r2SCAN+rVV10 run on Po3Se4 (space group P-1, no. 2) finished: density = 7.40 g/cm³, energy above competing phases = 40 meV/atom, cohesive energy = 2.62 eV/atom, states at Fermi level = 0.04 per eV per atom
r2SCAN meta-GGA run on Cs4Sc2S5 (space group P-1), (01-1) surface finished: surface energy = 0.16 J/m2